Compound, Space group, System, Method, Remark, Result
bare amorphous InGaZnO4, -, "C atom (in C2H5; bonded to 3 H and C) of reacted InEt3 (split into C4H10In (on O) and C2H5 (on In)), coverage 0.86 per nm²", HSE06 ΔSCF on r2SCAN+rVV10 geometries, "its lab check passed, but had no case like this; one small patch, and a learned potential made the glass; other products may be lower", "E_B(C 1s) (adsorbate-free surface E_vac = 0, calibrated to one experimental line) 290.95 eV"
H3O⁺-assisted hydrolysis of InCl2(H2O)–SbH2 (a cluster mimicking InSb) at the In–Sb bond in water, -, "with 3 extra water molecules treated explicitly, 1 mol L⁻¹ etchant, via hydrolysis", ωB97M-V/SMD//B3LYP-D4, "this method missed its lab check; the metal has fewer neighbors than in many solids, so may react far more easily than its film; the metal may hold too few waters; ωB97M-V's barriers on metals are below measured ones", maximum Gibbs energy rise from the reactants or any minimum to a later transition state at 25 °C 108.7 kJ mol⁻¹; log10 of the per-bond transition state theory rate in s⁻¹ at 25 °C in 1 M etchant -6.3
the gas-phase reaction BH3(py) → BH3 + pyridine, -, py: pyridine, r2SCAN-D4//PBE0-D3(BJ), this method missed its lab check, BDE at 298 K 150.8 kJ mol⁻¹
aqueous half-reaction [Ru(NH2OH)(H2O)5]³⁺ + e⁻ ⇌ [Ru(NH2OH)(H2O)5]²⁺, -, "ligand, in any protonation state: hydroxylamine", PBE0-D3(BJ)/SMD//B3LYP-D4 with 12 explicit outer waters, the method's mean absolute error on like measurements is 0.19 V, E° vs SHE 0.26 V
gaseous SbHCl2, -, name: dichlorohydridoantimony, B2GP-PLYP-D3(BJ)//ωB97X-D3(BJ), not checked against measurements, first vertical ionization energy 10.11 eV; adiabatic IP (cation undergoes rearrangement) 9.08 eV; vertical EA 0.22 eV; adiabatic electron affinity E_ea 1.80 eV; VDE (anion) 3.48 eV
"indium gallium oxide (amorphous, 3 In per 1 Ga)", -, "O atom (bonded to 4 In; 2.55 Å from the defect) at interstitial H (charge -1; as a hydroxyl; nearest metals In at 2.6 Å, Ga at 2.6 Å, In at 2.8 Å, In at 2.8 Å and In at 3.1 Å)", HSE06 on r2SCAN geometries, "such values missed their lab check; a learned potential made the glass; it may ionize in a larger cell; metals trap two of the electrons, and in HSE06 such forms are almost never as stable as charge +1; includes a lasting rearrangement of the glass", oxygen-17 quadrupolar coupling C_Q 2.63 MHz
"tetragonal Hf0.5Zr0.5O2:Ga,Ta (P42/nmc, 6.25% Ga and 6.25% Ta relative to all cations)", -, "fully relaxed, single Hf14Zr14Ga2Ta2O64 SQS", r2SCAN+rVV10, -, cell volume normalized per cation site 33.29 Å3
C on Te's site in free-standing monolayer 2H-WTe2, -, -, hybrid DFT (HSE06), "such sites, shapes and spins missed their lab check", "net magnetic moment from spin at q = 0 0.0 μ_B; C–W bond length to the nearest neighbor (q = 0) 2.03 angstrom; net atomic charge of C from Bader analysis, charge state 0 -1.16 e; net magnetic moment from spin at q = -1 1 μ_B; C–W bond length to the nearest neighbor (q = -1) 2.02 angstrom; net atomic charge of C from Bader analysis, charge state -1 -1.20 e"
Ta at the hcp Ru (21-31) twin grain boundary, -, areal solute density 1/0.93 nm⁻², DFT (PBEsol), only its sign in r2SCAN was checked against measurements, "Rice-Wang embrittlement energy per solute atom, signed negative for embrittlers and positive for cohesion enhancers, solute at its lowest-energy site on either fracture surface -0.04 eV"
diamond cubic Si, Fd-3m, "interstitial C next to interstitial F, charge 0, Cs symmetry, local vibrational mode: the 3rd highest of 3, mainly a stretch of Si-F", HSE06 at r2SCAN's lattice, -, "ω_harm (64-site cell, 1 k-point) 723 cm^-1"
Co, "P6_3/mmc, No. 194", "randomly placed P atoms on Co sites, concentration of 3.1 per 100 lattice sites, magnetic moments initialized parallel", LDA on PBEsol geometries, -, Fermi-level DOS per atom 0.89 states/(eV atom)
gaseous RuCl2, -, name: ruthenium dichloride, ωB97X-D3(BJ), -, harmonic frequency 1 of 4 (lowest to highest) 64 cm^-1; harmonic frequency 2 of 4 (lowest to highest) 66 cm^-1; harmonic frequency 3 of 4 (lowest to highest) 362 cm^-1; harmonic frequency 4 of 4 (lowest to highest) 431 cm^-1